r2SCAN + T-matrix gives a Zn substitutional on Si in β-N4Si3 (charge -2) (remark: not checked against measurements; the defect's scattering is probably a little low; a weak resonance can come from the cell's size; this method makes the pure crystal's conductivity far too high) a frequency of resonant phonon scattering of 4.8 THz.
ωB97X-D3(BJ) gives the product-side complex on the gas-phase ligand-exchange pathway from RhCl(CO)2 + AlI3 to RhI(CO)2 + AlClI2 (singlet) a r(Al–Cl) for the bond made in the reaction of 2.10 Å and a Mayer bond index of the Al-Cl bond that the reaction creates of 1.18.
RPBE predicts that an F guest atom in an interstitial hole of the asymmetric 70° (10 -6 -4 1)/(8 -6 -2 -9) grain boundary of A3 (hcp) Ru (site ranked 72 of 79 from the most stable by a learned potential, 0.99 solute atoms per nm²) (remark: not checked against measurements; it moved off that site as it relaxed) has a segregation energy vs. lowest-energy bulk site in Ru (E_seg < 0: bound) of -1.45 eV.
r2SCAN-D4//ωB97X-D3(BJ) gives the removal of one oxygen atom from an isolated SbOBr2 molecule to leave SbBr2 (remark: not checked against measurements) a bond dissociation energy at 0 K of 3.11 eV.
transition-state theory on HSE06-D3(BJ)//r2SCAN+rVV10 gives the reaction O-[C6H15Si]* + HfCp(NMe2)3 → O-Hf(C5H5)(NMe2)2* + [C6H15Si]NMe2 (HfCp(NMe2)3 = (cyclopentadienyl)tris(dimethylamido)hafnium) at a full inhibitor layer of butyl(dimethylamino)dimethylsilane (bound by SiMe2(nBu)(NMe2) + H* → SiC6H15* + C2H7N; 2.1 per nm²), less one molecule per cell, on amorphous SiO2 with 4.1 OH per nm² (1.45 nm² cell, gas at 10 Pa) (remark: not checked against measurements; from a constrained structure, not a true saddle; one patch of a glass that a learned potential made; the separated products may be too high; the slab has a lower form; with estimated vibrations) a log10 of the net rate per site in s⁻¹ at 150 °C, for this reaction in the absence of competing ones of -15.4, a log10 of the net rate per site in s⁻¹ at 250 °C, for this reaction in the absence of competing ones of -13.1 and a log10 of the net rate per site in s⁻¹ at 350 °C, for this reaction in the absence of competing ones of -11.6.
r2SCAN molecular dynamics predicts that one impact of a neutral 14.3 eV Xe atom on bare Pt(111) slab (incident at 45° from the normal, on a line that passes 1.53 Å from Pt at the top and 1.54 Å from Pt at the top, slab at 0 K, at the moment of the greatest force on the projectile) (remark: one trajectory, not a mean) has a F_projectile of 17.2 eV/Å, a d(projectile–nearest Pt) of 2.07 Å, a depth z of the projectile (z = 0 at the topmost host atom, z > 0 below) of -1.77 Å and an E_kin of the projectile of 8.76 eV.
r2SCAN predicts that an O atom (bonded to 1 In, 1 Ga and 1 Zn; 2.42 Å from the defect) at an O vacancy (charge 0; the missing O was bonded to 2 Ga and 1 Zn; nearest metals Ga at 1.3 Å, Zn at 1.9 Å, Ga at 2.5 Å, Ga at 3.1 Å and Zn at 3.4 Å) in InGaZnO4 in the amorphous state (remark: not checked against measurements; a learned potential made the glass; with the core hole its sign may differ) has an initial-state oxygen 1s core-electron binding energy minus its mean value in the film without defects of -0.38 eV and an initial-state contribution to the O 1s binding energy shift, referenced to the same atom with no defect present of -0.24 eV.
r2SCAN+rVV10 gives a neutral C atom on As's site in clean GaAs(111)B-2×2 (1.66 nm² cell) a mean length of the C atom's bonds to the host (in an adatom's place) of 1.92 Å, a mean length of the C atom's bonds to the host (in the top atomic layer (a site that bears an adatom)) of 2.03 Å, a mean length of the C atom's bonds to the host (in the top atomic layer (a threefold site)) of 1.98 Å, a d_mean of the C–host bonds, C in the 3rd atomic layer of 2.01 Å and a mean length of the C atom's bonds to the host (in the fifth atomic layer) of 2.04 Å.